Within DFT-PBEsol, perovskite SrTiO3 with 1 Hf for Ti in 4 formula units ((111) film clamped to the lattice of SrRuO3, space group P1, pseudocubic axes a ≤ b ≤ c) (remark: not checked against measurements; for one orientation of the dopants; the cell is polar, so this may be a frozen ferroelectric's response; omits the quantum motion that keeps real SrTiO3 non-polar; includes local shifts around the defects) is found to have an ionic polarization from formal charges of 9.9 μC/cm². Within r²SCAN+rVV10, perovskite SrHfO3 with 2 Nb for Hf and 1 Sr vacancy in 8 formula units (lowest arrangement found, stress-free, space group P1, pseudocubic axes a ≤ b ≤ c) (remark: not checked against measurements; the cell is polar, so this may be a frozen ferroelectric's response; includes local shifts around the defects) is found to have an ionic polarization from formal charges of 3.4 μC/cm². Within r²SCAN+rVV10, Ca-substituted perovskite SrTiO3 (7 Ca on Sr sites per 8 formula units) (unstressed Pm structure, one quasi-random configuration, a ≤ b ≤ c in pseudocubic notation) (remark: not checked against measurements; functionals disagree on how polar it is; the cell is polar, so this may be a frozen ferroelectric's response; omits the quantum motion that keeps real SrTiO3 non-polar; includes local shifts around the defects) is found to have an ionic polarization from formal charges of 5.8 μC/cm². perovskite-type CaTiO3 ((111) film at 0% biaxial strain, space group Pmn21, pseudocubic axes a ≤ b ≤ c) was studied in DFT-PBEsol (remark: not checked against measurements; functionals disagree on whether it's polar; the cell is polar, so this may be a frozen ferroelectric's response), where its ionic polarization from formal charges equals 7.5 μC/cm². Within DFT-PBEsol, Sr-site co-substituted SrTiO3 perovskite (1 Bi + 1 Li, 8-f.u. cell) (most stable configuration found, fully relaxed, P4mm symmetry, pseudocubic a ≤ b ≤ c) (remark: not checked against measurements; the cell is polar, so this may be a frozen ferroelectric's response; omits the quantum motion that keeps real SrTiO3 non-polar; includes local shifts around the defects) is found to have an ionic polarization from formal charges of 38.9 μC/cm². Within r²SCAN+rVV10, perovskite SrTiO3 with 1 Sr vacancy and 1 O vacancy in 4 formula units (lowest arrangement found, stress-free, space group P1, pseudocubic axes a ≤ b ≤ c) (remark: not checked against measurements; functionals disagree on whether it's polar; the cell is polar, so this may be a frozen ferroelectric's response; omits the quantum motion that keeps real SrTiO3 non-polar; includes local shifts around the defects) is found to have an ionic polarization from formal charges of 25.0 μC/cm². perovskite CaTiO3 with 5 Zr for Ti in 8 formula units (one quasi-random cell, stress-free, space group P1, pseudocubic axes a ≤ b ≤ c) was studied in r²SCAN+rVV10 (remark: not checked against measurements; the cell is polar, so this may be a frozen ferroelectric's response; includes local shifts around the defects), where its ionic polarization from formal charges equals 6.2 μC/cm². anatase-type TiO2 with Ti-site co-doping by 2 Y and 1 W per 8 formula units (relaxed to zero stress, lowest-energy configuration sampled, SG P1, axes as in ideal anatase, a ≤ b) was studied in DFT (LDA) (remark: not checked against measurements; the anatase cell is partly reconstructed; the cell is polar, so this may be a frozen ferroelectric's response; includes local shifts around the defects), where its ionic polarization from formal charges equals 11.5 μC/cm². Within DFT-PBEsol, perovskite-type BaTiO3 ((111) epitaxial film at a biaxial misfit strain of -2%, R3m phase, pseudocubic axes chosen so that a ≤ b ≤ c) (remark: not checked against measurements; the cell is polar, so this may be a frozen ferroelectric's response) is found to have an ionic polarization from formal charges of 18.8 μC/cm². a (001) superlattice of perovskite SrTiO3 and CaTiO3 (1 and 1 cation planes in turn, stress-free, space group Pmc21, pseudocubic axes a ≤ b) was studied in DFT (LDA) (remark: not checked against measurements; the cell is polar, so this may be a frozen ferroelectric's response; omits the quantum motion that keeps real SrTiO3 non-polar), where its ionic polarization from formal charges equals 12.7 μC/cm². Within DFT (LDA), perovskite CaTiO3 with 1 Y for Ti and 1 Ta for Ti in 8 formula units (lowest arrangement found, stress-free, space group P1, pseudocubic axes a ≤ b ≤ c) (remark: not checked against measurements; the cell is polar, so this may be a frozen ferroelectric's response; includes local shifts around the defects) is found to have an ionic polarization from formal charges of 4.8 μC/cm². Ba-substituted perovskite SrTiO3 (1 Ba on Sr sites per 4 formula units) ((111) film clamped to the lattice of SrRuO3, space group Pm, pseudocubic axes a ≤ b ≤ c) was studied in DFT (LDA) (remark: not checked against measurements; functionals disagree on how polar it is; for one orientation of the dopants; the cell is polar, so this may be a frozen ferroelectric's response; its symmetry isn't settled; omits the quantum motion that keeps real SrTiO3 non-polar; includes local shifts around the defects), where its ionic polarization from formal charges equals 6.9 μC/cm². Within DFT-PBEsol, perovskite CaTiO3 with 4 La for Ca and 4 Al for Ti in 8 formula units (one quasi-random cell, stress-free, space group P1, pseudocubic axes a ≤ b ≤ c) (remark: not checked against measurements; the perovskite cell's tilts and polarity may come from its cation order; the cell is polar, so this may be a frozen ferroelectric's response; includes local shifts around the defects) is found to have an ionic polarization from formal charges of 1.1 μC/cm². Sr-site co-doped Ruddlesden-Popper Sr3Ti2O7 (1 La + 1 Na per 2-formula-unit cell) (lowest arrangement found, stress-free, space group P1, the ideal Ruddlesden-Popper cell's axes a ≤ b) was studied in r²SCAN+rVV10 (remark: not checked against measurements; the cell is polar, so this may be a frozen ferroelectric's response; includes local shifts around the defects), where its ionic polarization from formal charges equals 6.7 μC/cm². Within DFT-PBEsol, rutile-phase TiO2 containing 2 Al in place of Ti and 1 vacant O site per 16 formula units (most stable candidate in the search, +2% biaxially strained (100) layer with P1 symmetry, rutile prototype axes) (remark: not checked against measurements; the rutile cell can't hold a distortion that may lower it; the cell is polar, so this may be a frozen ferroelectric's response; undoped rutile TiO2 comes out much too soft; includes local shifts around the defects) is found to have an ionic polarization from formal charges of 16.6 μC/cm². Within r²SCAN+rVV10, Hf-substituted perovskite CaTiO3 (1 Hf on Ti sites per 8 formula units) (stress-free, space group P1, pseudocubic axes a ≤ b ≤ c) (remark: not checked against measurements; functionals disagree on how polar it is; the cell is polar, so this may be a frozen ferroelectric's response; includes local shifts around the defects) is found to have an ionic polarization from formal charges of 7.1 μC/cm². Within r²SCAN+rVV10, rutile TiO2 with 1 Be for Ti and 1 interstitial Be in 8 formula units (lowest arrangement found, stress-free, space group P1, the ideal rutile cell's axes a ≤ b) (remark: not checked against measurements; the rutile cell is partly reconstructed; the cell is polar, so this may be a frozen ferroelectric's response; undoped rutile TiO2 comes out much too soft; includes local shifts around the defects) is found to have an ionic polarization from formal charges of 33.3 μC/cm². rutile-structured TiO2 with Ti-site co-substitution of 1 Al and 1 Ta per 8-f.u. supercell (epitaxial (110) film at a biaxial strain of 0%, most stable of the arrangements tested, Cm phase, in the ideal rutile frame with a ≤ b) was studied in r²SCAN+rVV10 (remark: not checked against measurements; for one orientation of the dopants; the cell is polar, so this may be a frozen ferroelectric's response; undoped rutile TiO2 comes out much too soft; includes local shifts around the defects), where its ionic polarization from formal charges equals 6.6 μC/cm². perovskite-type BaTiO3 ((110) film clamped to the lattice of SrRuO3, space group Amm2, pseudocubic axes a ≤ b) was studied in DFT (LDA) (remark: not checked against measurements; the cell is polar, so this may be a frozen ferroelectric's response), where its ionic polarization from formal charges equals 15.6 μC/cm². Within r²SCAN+rVV10, a TiO2/SnO2 superlattice (rutile phase, (001) stacking) (3/3 cation-layer stacking, stress-free Amm2 structure, axes of the ideal rutile cell, a ≤ b) (remark: not checked against measurements; the cell is polar, so this may be a frozen ferroelectric's response; undoped rutile TiO2 comes out much too soft) is found to have an ionic polarization from formal charges of 8.4 μC/cm². Within DFT-PBEsol, Ge-doped rutile TiO2 (4 Ge replacing Ti in 8 formula units) (stress-free monoclinic Cm structure, one SQS configuration, indexed on the ideal rutile cell with a ≤ b) (remark: not checked against measurements; the cell is polar, so this may be a frozen ferroelectric's response; undoped rutile TiO2 comes out much too soft; includes local shifts around the defects) is found to have an ionic polarization from formal charges of 5.8 μC/cm². Ti-site co-substituted SrTiO3 perovskite (1 Sc + 1 Ta, 4-f.u. cell) (lowest-energy config. found, stress = 0, SG P1, pseudocubic a ≤ b ≤ c) was studied in DFT-PBEsol (remark: not checked against measurements; functionals disagree on how polar it is; the cell is polar, so this may be a frozen ferroelectric's response; omits the quantum motion that keeps real SrTiO3 non-polar; includes local shifts around the defects), where its ionic polarization from formal charges equals 10.1 μC/cm². Within DFT (LDA), TiO2 (anatase, 8 f.u. cell, 1 Te in place of Ti) (P-42m, cell relaxed at zero pressure, axes as in ideal anatase with a ≤ b) (remark: not checked against measurements; functionals disagree on whether it's polar; includes local shifts around the defects) is found to have an ionic polarization from formal charges of 0.0 μC/cm². a (001) superlattice of rutile TiO2 and ZrO2 (3 and 3 cation planes in turn, stress-free, space group Amm2, the ideal rutile cell's axes a ≤ b) was studied in DFT-PBEsol (remark: not checked against measurements; the cell is polar, so this may be a frozen ferroelectric's response; undoped rutile TiO2 comes out much too soft), where its ionic polarization from formal charges equals 7.9 μC/cm².